Computed values

Formula, Symmetry, System, Functional, Remark, Result
intermetallic Ni₂Al₃, "P3̄m1, trigonal", "iron impurity atoms dissolved, rich limits set by the pure elements or spontaneous vacancies, ignoring other compounds", RPBE on r2SCAN geometries, the same calculation in r2SCAN missed its lab check; this route is in doubt, "equilibrium activation energy of diffusion by Ni vacancies, from its most stable site (Ni-rich) 4.76 eV; equilibrium activation energy of diffusion by Ni vacancies, from its most stable site (Al-rich) 2.77 eV"
trinickel silicide, "Pm3̄m, cubic", "palladium impurity atoms dissolved, rich limits set by the pure elements or spontaneous vacancies, ignoring other compounds", PBEsol on r2SCAN geometries, the same calculation in r2SCAN missed its lab check; this route is in doubt, "equilibrium activation energy of diffusion by Ni vacancies, from its most stable site (Ni-rich) 2.75 eV; equilibrium activation energy of diffusion by Ni vacancies, from its most stable site (Si-rich) 2.04 eV"
NiSi2, Fm-3m, "dissolved Cu, rich limits set by the pure elements or spontaneous vacancies, ignoring other compounds", optB86b-vdW on r2SCAN geometries, the same calculation in r2SCAN missed its lab check; this route is in doubt, "equilibrium activation energy of diffusion by Ni vacancies, from its most stable site (Ni-rich) 7.71 eV; equilibrium activation energy of diffusion by Ni vacancies, from its most stable site (Si-rich) 5.25 eV"